At the r²SCAN level, orthorhombic K2SeO4 in Fddd shows a field gradient Vzz (O) of 17.0 ×10²¹ V/m², a field gradient's asymmetry (O) of 0.04, a quadrupole coupling size (O) of 10.5 MHz and a highest NQR line (O) of 3.15 MHz.